First-principles data

With HSE06@PBE, we obtain for ZrSi<sub>2</sub>O<sub>6</sub> (space group C222) a calculated band gap of 6.79 eV.
With PBE, we obtain for LaFeCu4Sn (space group Pnma) a formation energy of -0.15 eV/atom.
Calculations on ordered Si<sub>0.5</sub>Ge<sub>0.5</sub> (space group Cm) (+1% biaxial strain in the (001) plane) with CHGNet 0.3.0 (machine-learned potential) yield an energy relative to the unstrained cell of 0.754 meV/atom and a mean in-plane stress, positive in tension of 0.563 GPa.
With PBEsol, we obtain for Na2CoNiO4 (space group P-3m1) (remark: doubtful: it includes the strain energy of another functional's geometry) a formation energy of -1.23 eV/atom.
With PET-OMat-S (machine-learned potential), we obtain for Cu2Fe2AsSb (space group P4mm) a shear modulus (Hill average) of 38.26 GPa, a Young's modulus (Hill average) of 101.0 GPa, an elastic constant C11 of 142.8 GPa, an elastic constant C12 of 93.06 GPa, an elastic constant C13 of 50.88 GPa and an elastic constant C33 of 167.0 GPa.
With PBE, we obtain for ordered MnSe<sub>0.5</sub>Te<sub>0.5</sub> (space group P-6m2) (-0.8% biaxial strain in the (0001) plane) a lattice constant a of 3.889 Å, a lattice constant c of 6.378 Å, a density of 6.290 g/cm³, a mean distance to the nearest neighbour of 2.722 Å, a shortest distance from Mn to its first shell of neighbours of 2.689 Å and a longest distance from Mn to its first shell of neighbours of 2.958 Å.
With PBE, we obtain for Na<sub>2</sub>Ti<sub>2</sub>Sb<sub>2</sub>O (space group I4/mmm) (+2.4% biaxial strain in the (110) plane) a lattice constant a of 4.164 Å, a lattice constant c of 17.26 Å, a density of 4.456 g/cm³, a mean distance to the nearest neighbour of 2.609 Å, a shortest distance from Sb to its first shell of neighbours of 2.917 Å and a longest distance from Sb to its first shell of neighbours of 3.633 Å. Experimentally, unstrained Na2Ti2Sb2O (anti-K2NiF4 type, I4/mmm) has a = 4.144, c = 16.561 Å.
Calculations on plumbous bromide (space group Cmce) with r²SCAN+rVV10 (remark: doubtful: a label or description may not fit the structure that was computed; without LO-TO splitting) yield a highest zone-center phonon of 148 cm-1.
Calculations on Zr2Nb3C2N3 (space group R3m) (+2% biaxial strain in the (11-20) plane) with r2SCAN yield a lattice constant c of 39.77 Å, a density of 7.387 g/cm³, a mean distance to the nearest neighbour of 2.242 Å, a shortest distance from Nb to its first shell of neighbours of 2.201 Å, a longest distance from Nb to its first shell of neighbours of 2.380 Å and a strain normal to the (11-20) plane of -1.210 %.
With PBE, we obtain for NdCoHg<sub>4</sub> (space group P2<sub>1</sub>/m) a formation energy of -0.07 eV/atom.
With LAK, we obtain for a sheet of SnZnTe2 (+1.5% biaxial strain in its plane) (remark: doubtful) an electron affinity of 4.59 eV.
With PET-MAD-S 1.6 (machine-learned potential), we obtain for LiTaS<sub>3</sub> (space group R3c) a formation energy of -1.16 eV/atom.